DFT results

DFT-r2SCAN gives a Ge substitutional on As in Ni2Sr2As2N in C2/m, No. 12 (1-in-8 replacement) a substitution energy E_sub of 0.7 eV.

DFT (LDA) predicts that an In substitutional on Ge (site 1 of 3) in GaCu3La2Ge4 in P-4m2, No. 115 (1-in-16 replacement) (remark: doubtful: it includes the strain energy of another functional's geometry) has a substitution energy E_sub of 0.3 eV.